First-principles data

dissociative electron ionisation of isolated MoCl5(SH) (products: MoCl5, SH⁺, 2 e⁻)
functional: r2SCAN-D4//ωB97X-D3(BJ)
remark: not checked against measurements
thermochemical threshold Eth(0 K): 11.33 eV

gas-phase ion-pair formation e⁻ + SnMeF2 → SnMeF⁺ + F⁻ + e⁻
functional: B2GP-PLYP-D3(BJ)//ωB97X-D3(BJ)
remark: not checked against measurements
thermochemical threshold Eth(0 K): 8.78 eV

e + YBr3 → Br + YBr2+ + 2e (dissociative ionization, gas phase)
functional: r2SCAN-D4//ωB97X-D3(BJ)
remark: not checked against measurements
thermochemical threshold Eth(0 K): 11.18 eV

the gas-phase dissociative electron attachment e⁻ + BaMe2 → BaMe⁻ + CH3
functional: CCSD(T)//ωB97X-D3(BJ)
remark: not checked against measurements
thermochemical threshold Eth(0 K): 1.13 eV

dissociative electron attachment to gas-phase CF3OCH3 yielding F⁻ and CH3OCF2, parent molecule: methyl trifluoromethyl ether
functional: r2SCAN-D4//ωB97X-D3(BJ)
remark: not checked against measurements
thermochemical threshold Eth(0 K): 2.02 eV

gas-phase dissociative electron attachment e⁻ + AlMe(SMe) → AlMe + SMe⁻
functional: B2GP-PLYP-D3(BJ)//ωB97X-D3(BJ)
remark: not checked against measurements
thermochemical threshold Eth(0 K): 0.62 eV

electron-impact fragmentation of RuH2 gas into the cation RuH⁺ and the atomic anion H⁻
functional: B2GP-PLYP-D3(BJ)//ωB97X-D3(BJ)
remark: not checked against measurements; a ground state's spin is unsure
thermochemical threshold Eth(0 K): 10.21 eV

gas-phase dissociative ionization e⁻ + NHtBu → tBu⁺ + NH + 2 e⁻, parent molecule: tert-butylaminyl radical
functional: CCSD(T)//ωB97X-D3(BJ)
remark: not checked against measurements
thermochemical threshold Eth(0 K): 10.10 eV

electron-attachment-induced NH2 loss from gas-phase SnF2(NH2)2 giving SnF2(NH2)⁻
functional: ωB97M-V//ωB97X-D3(BJ)
remark: not checked against measurements
thermochemical threshold Eth(0 K): -0.15 eV

dissociative electron ionisation of isolated TeH(NCO) (products: TeH, NCO⁺, 2 e⁻)
functional: PBE0-D3(BJ)//ωB97X-D3(BJ)
remark: not checked against measurements
thermochemical threshold Eth(0 K): 14.15 eV

neutral pyridine loss from gaseous AlCl3(py) upon electron attachment to give AlCl3⁻, py: pyridine
functional: B2GP-PLYP-D3(BJ)//ωB97X-D3(BJ)
remark: not checked against measurements
thermochemical threshold Eth(0 K): 0.48 eV

e + SnCl(OH)2 → Cl + Sn(OH)2+ + 2e (dissociative ionization, gas phase)
functional: ωB97M-V//ωB97X-D3(BJ)
remark: not checked against measurements
thermochemical threshold Eth(0 K): 11.29 eV

gas-phase dissociative electron attachment e⁻ + SnMe3(NSi2H6) → SnMe2(NSi2H6) + CH3⁻
functional: r2SCAN-D4//ωB97X-D3(BJ)
remark: not checked against measurements
thermochemical threshold Eth(0 K): 2.78 eV

the gas-phase dissociative electron attachment e⁻ + GaF3(py) → GaF3⁻ + pyridine, py: pyridine
functional: r2SCAN-D4//ωB97X-D3(BJ)
remark: not checked against measurements
thermochemical threshold Eth(0 K): -0.17 eV

the gas-phase dissociative electron attachment e⁻ + TaCl(OEt) → Ta(OEt) + Cl⁻
functional: r2SCAN-D4//ωB97X-D3(BJ)
remark: not checked against measurements; a ground state's spin is unsure
thermochemical threshold Eth(0 K): 2.14 eV

gas-phase dissociative ionization e⁻ + GaH(NEtMe) → Ga(NEtMe) + H⁺ + 2 e⁻
functional: ωB97M-V//ωB97X-D3(BJ)
remark: not checked against measurements
thermochemical threshold Eth(0 K): 14.71 eV

the gas-phase dissociative ionization e⁻ + PMe2(iPr) → PMe2⁺ + iPr + 2 e⁻
functional: CCSD(T)//ωB97X-D3(BJ)
remark: not checked against measurements
thermochemical threshold Eth(0 K): 10.90 eV

gas-phase ion-pair formation e⁻ + ZnCl2(PMe3) → ZnCl2⁻ + PMe3⁺ + e⁻
functional: PBE0-D3(BJ)//ωB97X-D3(BJ)
remark: not checked against measurements
thermochemical threshold Eth(0 K): 7.57 eV

InO + F⁺ + 2e⁻ channel in the electron ionization of gas-phase InOF
functional: ωB97M-V//ωB97X-D3(BJ)
remark: not checked against measurements
thermochemical threshold Eth(0 K): 21.31 eV

the gas-phase dissociative ionization e⁻ + RuEt(CO) → RuEt⁺ (rearranged) + CO + 2 e⁻
functional: B2GP-PLYP-D3(BJ)//ωB97X-D3(BJ)
remark: not checked against measurements
thermochemical threshold Eth(0 K): 9.31 eV

dipolar dissociation (DD) channel e⁻ + Al(SiH3)2 → [SiH3]⁻ + [Al(SiH3)]⁺ + e⁻ (gas phase)
functional: r2SCAN-D4//ωB97X-D3(BJ)
remark: not checked against measurements
thermochemical threshold Eth(0 K): 7.83 eV

gas-phase ion-pair formation e⁻ + SiMe(CF3) → SiMe⁺ + CF3⁻ + e⁻
functional: ωB97M-V//ωB97X-D3(BJ)
remark: not checked against measurements
thermochemical threshold Eth(0 K): 8.21 eV

gas-phase dissociative ionization e⁻ + BH2(NHMe) → BH(NHMe)⁺ + H + 2 e⁻
functional: PBE0-D3(BJ)//ωB97X-D3(BJ)
remark: not checked against measurements
thermochemical threshold Eth(0 K): 11.09 eV

gas-phase dissociative electron attachment e⁻ + TiF4(PMe3) → TiF3(PMe3) + F⁻
functional: PBE0-D3(BJ)//ωB97X-D3(BJ)
remark: not checked against measurements
thermochemical threshold Eth(0 K): 1.98 eV

gas-phase dissociative ionization e⁻ + GaMeF → GaMe + F⁺ + 2 e⁻
functional: CCSD(T)//ωB97X-D3(BJ)
remark: not checked against measurements
thermochemical threshold Eth(0 K): 21.33 eV

gas-phase ion-pair formation e⁻ + MeOH → CH2OH⁺ + H⁻ + e⁻, parent molecule: methanol
functional: B2GP-PLYP-D3(BJ)//ωB97X-D3(BJ)
remark: not checked against measurements
thermochemical threshold Eth(0 K): 10.99 eV

gas-phase dissociative ionization e⁻ + CF3OCF=CF2 → CF2CFO⁺ + CF3 + 2 e⁻, parent molecule: perfluoro(methyl vinyl ether)
functional: B2GP-PLYP-D3(BJ)//ωB97X-D3(BJ)
remark: this method's mean absolute error is over its lab check's limit
thermochemical threshold Eth(0 K): 11.79 eV

NbCl4 + F⁺ + 2e⁻ channel in the electron ionization of gas-phase NbFCl4
functional: PBE0-D3(BJ)//ωB97X-D3(BJ)
remark: not checked against measurements
thermochemical threshold Eth(0 K): 21.84 eV

the gas-phase ion-pair formation e⁻ + pyridine → C5H4N⁺ (SMILES [c]1ccncc1) + H⁻ + e⁻
functional: r2SCAN-D4//ωB97X-D3(BJ)
remark: not checked against measurements
thermochemical threshold Eth(0 K): 12.22 eV

electron-attachment-induced CO loss from gas-phase IrF(CO) giving IrF⁻
functional: CCSD(T)//ωB97X-D3(BJ)
remark: not checked against measurements
thermochemical threshold Eth(0 K): 0.86 eV

electron-impact fragmentation of GeH3(CF3) gas into the cation GeH2(CF3)⁺ and the atomic anion H⁻
functional: B2GP-PLYP-D3(BJ)//ωB97X-D3(BJ)
remark: not checked against measurements
thermochemical threshold Eth(0 K): 11.42 eV

dissociative electron attachment to gas-phase BF(OH)2 yielding F⁻ and B(OH)2
functional: B2GP-PLYP-D3(BJ)//ωB97X-D3(BJ)
remark: not checked against measurements
thermochemical threshold Eth(0 K): 3.81 eV